Calculated properties

Calculations on gaseous ZrCp(OH)3⁻ (doublet, anion of: (cyclopentadienyl)trihydroxozirconium) with ωB97X-D3(BJ) (remark: the ion is at best metastable) yield a zero-point energy of 3.325 eV.
Calculations on gaseous Ru(allyl)I⁻ (doublet, anion of: (allyl)iodoruthenium) with ωB97X-D3(BJ) yield a zero-point energy of 1.903 eV.
Calculations on gaseous SnMeBr2⁺ (singlet, cation of: dibromo(methyl)tin) with ωB97X-D3(BJ) yield a zero-point energy of 1.041 eV, a lowest harmonic wavenumber of 45 cm-1 and a highest harmonic wavenumber of 3210 cm-1.
With ωB97X-D3(BJ), we obtain for gaseous Ru(OAc)2⁺ (quartet, cation of: bis(acetato)ruthenium) a zero-point energy of 2.807 eV.